Mg5Pd2In4 [Pbam] / r2SCAN meta-GGA / G: 26 GPa / E-modulus: 69 GPa
CdGa4As4S [R3m], temperature: 300 / r2SCAN meta-GGA / max. principal κ_L (300 K, BTE, r2SCAN): 19.33 W/(m K) / isotropic average of the lattice thermal conductivity tensor at room temperature without isotopic disorder (phonon Boltzmann equation, r2SCAN meta-GGA): 16.39 W/(m K) / four-phonon (4ph) share of scattering among the phonons responsible for heat transport at room temperature from the Peierls–Boltzmann equation in r2SCAN: 12.7 % / cutoff MFP giving half of the total lattice thermal conductivity at room temperature by the BTE with the r2SCAN meta-GGA: 93.5 nm / BTE-calculated LTC along the a axis at room temperature using r2SCAN: 19.33 W/(m K) / κ_lat,b (300 K, BTE, r2SCAN): 19.33 W/(m K)